Simulation summary

When NbWMn₄ (#164) (+3% biaxial strain parallel to (0001), zero out-of-plane strain) is calculated with GGA-PBEsol (remark: doubtful: the average over energy may be far from the value at the Fermi level itself, and can even change the other way), the N(E) within ~0.4 eV of EF is 1.479 states/eV per atom.